Calculated properties

DFT (PBEsol) gives As2CsMg4P [P4/mmm] a lowest zone-center optical phonon frequency (negative if imaginary) of 40.53 cm⁻¹.
DFT (PBEsol) predicts that intermetallic Li4RhAg3 [R-3m] has a lowest zone-center optical phonon frequency (negative if imaginary) of 78.50 cm⁻¹.